First-principles data

- vanadium oxide V$_2$O$_5$ in Cmm2, No. 35, (112) surface: r²SCAN (remark: may be polar) surface energy per unit area 0.5 J/m^2
- Li$_{15}$Mn$_4$O(PO$_4$)$_3$P$_4$ (001) in P2, No. 3: r²SCAN (remark: perhaps lowered by a distortion) surface energy per unit area 1.3 J/m^2
- magnesium nickel manganese oxide Mg$_4$NiMn$_3$O$_8$ in C222, No. 21, (021) surface: r²SCAN surface energy per unit area 1.3 J/m^2
- ordered V$_3$In$_{0.5}$Ga$_{0.5}$ (210) in P4/mmm, No. 123: r²SCAN (remark: may be polar) surface energy per unit area 2.3 J/m^2
- tantalum cobalt silicide Ta$_2$Co$_9$Si in P$\bar{3}$m1, No. 164, (10$\bar{1}$0) surface: r²SCAN surface energy per unit area 2.5 J/m^2
- calcium chloride CaCl$_2$ in Pbca, No. 61, (001) surface: r²SCAN surface energy per unit area 0.3 J/m^2
- TmFe₂Te₄ (10-14) surface in P-3m1: r²SCAN surface energy per unit area 0.2 J/m^2
- ordered Be$_2$GaGe$_{1.5}$Si$_{0.5}$N$_5$ (102) in P2$_1$, No. 4: r²SCAN surface energy per unit area 2.2 J/m^2